Q: What does r²SCAN+rVV10 with HSE06 band edges give for F on Cl's site in NbSe2Cl2 (P-1) (site 2i at 0.16 0.99 0.78, in the growth that favours it most) (remark: further charges may be stable)?
A: The formation energy at the VBM for charge state +1 is 0.39 eV and the formation energy at the VBM for charge state 0 is 0.55 eV.